Simulation summary

According to HSE, silver cadmium gallium selenide (AgCd₂GaSe₄) (No. 121) (on the lattice of AgCd2InSe4) has a theoretical E_gap of 1.3 eV. As measured, unstrained AgCd2GaSe4 (phase not stated) has a band gap of 1.74 eV (77 K, approximate value).

According to DD-r2SCANH, HfGeO₄ (No. 65) (at 10 GPa) has a theoretical E_gap of 4.5 eV.